formula, case, method, remark, "log10 of the backward rate constant in s⁻¹ (300 °C, per site at unit coverages)"
CO₂* dissociation to CO* + O* on C/Mo(110) with 5.3 C atoms/nm², in-plane cell area 1.12 nm², harmonic transition-state theory on rev-vdW-DF2, this method missed its lab check on clean surfaces' barriers; the surface itself rearranges; the layer rearranges into a lower form than its reference; the layer has a lower arrangement that the search missed, -3.1